Simulation summary

- Ti2MoSi6 [C222]: r²SCAN electronic density of states near the Fermi level (within about 0.4 eV) 0.289 states/eV per atom
- TaNb3O10 [Cm]: r²SCAN (remark: doubtful: the cell and its end members may not have kept one structure) energy relative to the composition-weighted average of Ta2O5 and Nb2O5 in their Cmmm forms -0.267 meV/atom
- Mg5HgSTe2Se3 [Cm]: GGA-PBEsol average nearest-neighbor distance around Te (CN = 4) 2.752 angstrom, average nearest-neighbor distance around Se (CN = 4) 2.609 angstrom
- MgB2Si2 [P21/c], neutral Mg vacancy (VMg), 30-site supercell, all Δμ = 0 relative to the elemental phases: MACE-MPA-0 (machine-learned potential) E_f 1.80 eV
- LiVF4 (110) surface [I41/a], 6.9-Å-thick slab: GGA-PBEsol average nearest-neighbor distance 1.920 angstrom, film thickness (nucleus to nucleus) 5.722 angstrom, smallest interatomic separation 1.854 angstrom
- LaB6 [Pm-3m], neutral B vacancy, 28-atom cell: RPBE electronic density of states near the Fermi level (within about 0.4 eV) 0.175 states/eV per atom
- scotlandite (lead(II) sulfite), (010) surface plane, 10.6-Å-thick slab: GGA-PBEsol specific surface energy 0.35 J m⁻²
- alpha-aluminium oxide (0001) surface [R-3c], 6.5-Å-thick slab: WC calculated bandgap energy 5.27 eV [measured: bulk Al2O3 (hR10, R-3c): band gap 8.7 eV (ceramic, >99% purity)]